Computed values

r2SCAN+rVV10 gives KLa$_{3}$Te$_{4}$ (space group No. 194) (metal: K) a reduction limit against K of 0.32 V, a capacity for K of the first step of reduction of 28 mAh/g, an oxidation limit against K of 1.21 V and a capacity for K of the first step of oxidation of 18 mAh/g.